Computed values

crystal	space group	system	functional	result	experiment
orthorhombic V$_5$GaC$_2$	Immm, no. 71	-	r2SCAN meta-GGA	ρ 6.39 g cm⁻³; energy relative to the most stable decomposition products 43 meV/atom; cohesive energy 5.64 eV/atom; N(E$_F$) 0.39 per eV per atom	-
monoclinic Lu$_{31}$AlO$_{32}$(O$_2$)$_{16}$	Cm, no. 8	-	r2SCAN meta-GGA	ρ 9.33 g cm⁻³; energy relative to the most stable decomposition products 47 meV/atom; cohesive energy 6.49 eV/atom	-
triclinic Sr$_{16}$BiCo$_7$Nb$_8$O$_{48}$	P$\bar{1}$, no. 2	-	r²SCAN+U	ρ 5.79 g cm⁻³	-
orthorhombic CaPbSnO$_3$	Pnma, no. 62	no spin	r2SCAN meta-GGA	ρ 6.06 g cm⁻³; cohesive energy 4.65 eV/atom	-
Y2O3	R-3c	-	r2SCAN meta-GGA	ρ 5.15 g cm⁻³; energy relative to the most stable decomposition products 50 meV/atom; cohesive energy 7.17 eV/atom	Y2O3 (cubic, Ia-3): density 5.031 g/cm³, cohesive energy 7.27 eV per atom (atomization enthalpy at 298 K, thermochemical cycle)
Ce3Os2Ge7	Cmmm	-	r2SCAN meta-GGA	ρ 8.87 g cm⁻³; energy relative to the most stable decomposition products 13 meV/atom; cohesive energy 5.19 eV/atom; N(E$_F$) 0.50 per eV per atom	-
orthorhombic TbNiGe	Pnma, no. 62	-	r2SCAN meta-GGA	ρ 9.08 g cm⁻³; energy relative to the most stable decomposition products -34 meV/atom; N(E$_F$) 0.59 per eV per atom	-
tetragonal ErBi$_2$O$_4$I	P4/mmm, no. 123	-	r2SCAN meta-GGA	ρ 8.82 g cm⁻³; energy relative to the most stable decomposition products -48 meV/atom	-
hexagonal ScFe$_6$Sn$_6$	P6/mmm, no. 191	-	r2SCAN meta-GGA	ρ 8.16 g cm⁻³; energy relative to the most stable decomposition products 51 meV/atom; cohesive energy 4.03 eV/atom; N(E$_F$) 0.45 per eV per atom	-
tetragonal Zr$_4$NbC$_4$	I4/m, no. 87	-	GGA-PBEsol	ρ 6.80 g cm⁻³; energy relative to the most stable decomposition products 57 meV/atom; N(E$_F$) 0.53 per eV per atom	-
tetragonal PtCrSbO$_6$	P4$_2$nm, no. 102	-	r²SCAN+U	ρ 7.91 g cm⁻³; energy relative to the most stable decomposition products 0 meV/atom	-
KAgTe	P63/mmc	-	r2SCAN meta-GGA	ρ 4.79 g cm⁻³; energy relative to the most stable decomposition products -48 meV/atom; cohesive energy 2.77 eV/atom	-
orthorhombic Ag$_2$SiTe$_2$Se	Cmc2$_1$, no. 36	-	r²SCAN+rVV10	ρ 5.74 g cm⁻³; energy relative to the most stable decomposition products 69 meV/atom; cohesive energy 3.26 eV/atom	-
orthorhombic MgZn$_2$O$_3$	Cmc2$_1$, no. 36	-	r2SCAN meta-GGA	ρ 4.76 g cm⁻³; energy relative to the most stable decomposition products 33 meV/atom; cohesive energy 4.24 eV/atom	-
Pd32B	Pm-3m	no spin	r2SCAN meta-GGA	ρ 11.67 g cm⁻³; cohesive energy 4.19 eV/atom; N(E$_F$) 1.942 per eV per atom	-
rhombohedral HgGa$_2$Te$_2$	R$\bar{3}$m, no. 166	-	vdW-DF3-opt2	ρ 6.15 g cm⁻³	-